Task: estimate the DFT (PBEsol) result for randomly placed Ti vacancies in TiSi2 in Fddd (6.2 per 100 lattice sites, or 19% of the Ti sites).
Answer: shortest Ti–Ti distance 3.03 Å, shortest Ti–Si distance 2.46 Å and shortest Si–Si distance 2.42 Å